DFT results

| Compound | Symmetry | Theory | Result |
|---|---|---|---|
| CMg2Zr2 | R-3m | r²SCAN | electrons per atom (filled shells, Zr 4d) 3.1; band centre from the Fermi level (filled shells, Zr 4d) -2.22 eV; electrons per atom (filled shells, C 2p) 3.3; band centre from the Fermi level (filled shells, C 2p) -3.33 eV |
| EuHfSb2 | R-3m | r2SCAN+rVV10 | states at Fermi level with spin-orbit coupling 0.57 per eV per atom |
| Y6InGa2 | Immm | r²SCAN | mean Bader charge (Y) 1.13 e; mean Bader charge (In) -2.49 e; mean Bader charge (Ga) -2.14 e |
| Gd3Ge2Mg3Pt | P-62m | r²SCAN | states at the Fermi level per eV per atom of its element (Gd 5d) 0.65; states at the Fermi level per eV per atom of its element (Gd 4f) 0.031; states at the Fermi level per eV per atom of its element (Pt 5d) 0.13; states at the Fermi level per eV per atom of its element (Ge 4s) 0.005; states at the Fermi level per eV per atom of its element (Ge 4p) 0.23 |